According to PW6B95-D3(BJ)//ωB97X-D3(BJ), gaseous RuO(CH3CH(CH3)O)F3 has a relative energy of the triplet state (singlet taken as zero) of 23.3 kJ/mol.
At the r2SCAN-D4//ωB97X-D3(BJ) level, gaseous Rh(CH3CH2O)Cl2 shows a relative energy of the triplet state (singlet taken as zero) of -1.1 kJ/mol.
At the ωB97M-V//ωB97X-D3(BJ) level, gaseous Pt(N(CH3)2)F5 (remark: spin-contaminated; a species has a lower, rearranged form; strong spin-orbit coupling is left out) shows a relative energy of the triplet state (singlet taken as zero) of 13.0 kJ/mol.
According to PBE0-D3(BJ)//ωB97X-D3(BJ), gaseous Mo(CH3N(CH3)NH)(N(CH3)2)3 has a relative energy of the triplet state (singlet taken as zero) of 11.2 kJ/mol.
According to r2SCAN-D4//ωB97X-D3(BJ), gaseous RhClI2 (remark: a ground state's spin is unsure) has a relative energy of the triplet state (singlet taken as zero) of -13.6 kJ/mol.